Q: What does r2SCAN+rVV10 give for the 121Sb nuclear gamma resonance (NGR) spectrum of BaBi3Sb [No. 2]?
A: The isomer shift at Sb nuclei (InSb standard) is -1.51 mm/s, the quadrupole coupling eQV_zz at the Sb site is 16.03 mm/s, the Vzz(Sb) is -36.6 ×10²¹ V/m² and the EFG asymmetry (Sb) is 0.35.

Task: estimate the r2SCAN+rVV10 result for the 121Sb nuclear gamma resonance (NGR) spectrum of Cs3Pu3SbSe8 [No. 166].
Answer: isomer shift at Sb nuclei (InSb standard) -7.96 mm/s, quadrupole coupling eQV_zz at the Sb site 1.70 mm/s, Vzz(Sb) -3.88 ×10²¹ V/m² and EFG asymmetry (Sb) 0.00

Q: What does DFT-r2SCAN give for the 121Sb Mössbauer spectrum of KSbP2S6 [P21]?
A: The isomer shift at Sb nuclei (InSb standard) is -6.55 mm/s, the quadrupole coupling eQV_zz at the Sb site is 7.16 mm/s, the Vzz(Sb) is -16.3 ×10²¹ V/m² and the EFG asymmetry (Sb) is 0.12.

Task: estimate the DFT-r2SCAN result for the 121Sb Mössbauer spectrum of CoSbTe [P213].
Answer: isomer shift at Sb nuclei (InSb standard) -0.78 mm/s, quadrupole coupling eQV_zz at the Sb site -13.40 mm/s, Vzz(Sb) 30.6 ×10²¹ V/m² and EFG asymmetry (Sb) 0.00